We ran HSE06 on r2SCAN geometries on substitutional Li on the Ga site at a pure-edge threading dislocation (b = a) in gallium nitride (GaN) (space group P63mc) (Burgers vector 1/3⟨11-20⟩, line along [0001], glide plane (1-100), core structure: 8 ring, one defect per 10.4 Å of line) (remark: the same calculation in r2SCAN missed its lab check in Si; the clean core has a lower form, which was corrected for) and found that its binding energy to the dislocation (positive if they attract, Fermi level 0.65 eV above the valence band) is 2.42 eV and its binding energy to the dislocation (positive if they attract, Fermi level 2.84 eV above the valence band) is 1.54 eV.

We ran dielectric-dependent r2SCAN hybrid on r2SCAN geometries on Si-site N impurity at the basal 30° Shockley partial dislocation with C core in CSi (space group P63mc) (4H polytype, Burgers vector 1/3⟨1-100⟩, line along ⟨11-20⟩, glide plane (0001), core structure: glide set, with its core atoms paired along the line, one defect per 12.3 Å of line) (remark: the same calculation in r2SCAN missed its lab check in Si) and found that its binding energy to the dislocation (positive if they attract, Fermi level at mid-gap, charge 0 at the core and +1 in the bulk) is 1.80 eV.

We ran r2SCAN on substitutional S on the Si site at the 30° Shockley partial dislocation in Si (space group Fd-3m) (Burgers vector 1/6⟨112⟩, line along ⟨110⟩, glide plane (111), core structure: glide set, with its core atoms paired along the line, one defect per 15.4 Å of line) (remark: this method missed its lab check) and found that its binding energy to the dislocation (positive if they attract, Fermi level at mid-gap, charge 0 at the core and +1 in the bulk) is 1.08 eV and its binding energy to the dislocation (positive if they attract, charge 0) is 1.28 eV.

We ran HSE06 on r2SCAN geometries on substitutional W on the C site at the 30° Shockley partial dislocation in C (space group Fd-3m) (Burgers vector 1/6⟨112⟩, line along ⟨110⟩, glide plane (111), core structure: glide set, with its core atoms paired along the line, one defect per 10.1 Å of line) (remark: the same calculation in r2SCAN missed its lab check in Si) and found that its binding energy to the dislocation (positive if they attract, Fermi level 0.07 eV above the valence band) is 4.25 eV and its binding energy to the dislocation (positive if they attract, Fermi level 5.13 eV above the valence band) is 8.74 eV.

When Ta-site Os impurity at the screw dislocation (b = 1/2⟨111⟩) in Ta (space group Im-3m) (slip vector 1/2⟨111⟩, line sense along ⟨111⟩, one defect per 8.5 Å of dislocation length) is calculated with r2SCAN on PBEsol geometries (remark: this method missed its lab check; only the best place tried, as it's hardly bound or is repelled), the binding energy to the dislocation (positive if they attract) is -0.05 eV.

When Ni on Ga's site at the Ga core of the 30° Shockley partial in GaP (space group F-43m) (Burgers vector 1/6⟨112⟩, line along ⟨110⟩, glide plane (111), core structure: glide set, with its core atoms paired along the line, one defect per 15.4 Å of line) is calculated with r2SCAN (remark: this method missed its lab check in Si), the binding energy to the dislocation (positive if they attract, Fermi level at mid-gap, charge 0 at the core and -1 in the bulk) is 0.40 eV, the binding energy to the dislocation (positive if they attract, charge 0) is 0.85 eV and the binding energy to the dislocation (positive if they attract, charge -1) is 0.00 eV.

We ran r2SCAN on substitutional B on the Ga site at a perfect screw dislocation in gallium arsenide (GaAs) (space group F-43m) (Burgers vector 1/2⟨110⟩, line along ⟨110⟩, core structure: glide set, reconstructed with a double period, one defect per 16.0 Å of line) (remark: this method missed its lab check in Si) and found that its binding energy to the dislocation (positive if they attract, Fermi level 0.14 eV above the valence band) is 0.13 eV and its binding energy to the dislocation (positive if they attract, Fermi level 0.79 eV above the valence band) is 0.20 eV.

When O substituting for P at the In core of a 90° Shockley partial in indium phosphide (InP) (space group F-43m) (Burgers vector 1/6⟨112⟩, line along ⟨110⟩, glide plane (111), core structure: glide set, with the double-period reconstruction, one defect per 16.7 Å of line) is calculated with dielectric-dependent r2SCAN hybrid on r2SCAN geometries (remark: the same calculation in r2SCAN missed its lab check in Si; includes the potential of a charged line, which depends on the cell), the binding energy to the dislocation (positive if they attract, charge +1) is 1.01 eV.

We ran r2SCAN on Mn on B's site at the P core of the 30° Shockley partial in BP (space group F-43m) (Burgers vector 1/6⟨112⟩, line along ⟨110⟩, glide plane (111), core structure: glide set, with its core atoms paired along the line, one defect per 12.8 Å of line) (remark: this method missed its lab check in Si) and found that its binding energy to the dislocation (positive if they attract, Fermi level 0.15 eV above the valence band) is 1.62 eV and its binding energy to the dislocation (positive if they attract, Fermi level 1.15 eV above the valence band) is 2.23 eV.

We ran RPBE on PBEsol geometries on Ni solute substituting for Al at the 60° dislocation with Burgers vector 1/2⟨110⟩ in Al (space group Fm-3m) (Burgers vector b = 1/2⟨110⟩, ξ = ⟨110⟩, glide on (111), linear defect density of 1 per 8.5 Å) (remark: the same calculation in r2SCAN missed its lab check) and found that its binding energy to the dislocation (positive if they attract) is 0.30 eV.

When V_Ga at the Ga core of the 90° Shockley partial dislocation in gallium antimonide (GaSb) (space group F-43m) (Burgers vector 1/6⟨112⟩, line along ⟨110⟩, glide plane (111), core structure: glide set, with the double-period reconstruction, one defect per 17.3 Å of line) is calculated with r2SCAN (remark: this method missed its lab check in Si; includes the potential of a charged line, which depends on the cell), the binding energy to the dislocation (positive if they attract, Fermi level 0.07 eV above the valence band) is 1.23 eV and the binding energy to the dislocation (positive if they attract, Fermi level 0.37 eV above the valence band) is 0.59 eV.

We ran dielectric-dependent r2SCAN hybrid on r2SCAN geometries on interstitial O at the threading mixed (a+c) dislocation in AlN (space group P63mc) (Burgers vector 1/3⟨11-23⟩, line along [0001], glide plane (1-100), lowest core structure found, one defect per 10.0 Å of line) (remark: the same calculation in r2SCAN missed its lab check in Si; may not be converged with the cell's size) and found that its binding energy to the dislocation (positive if they attract, charge 0) is 5.34 eV.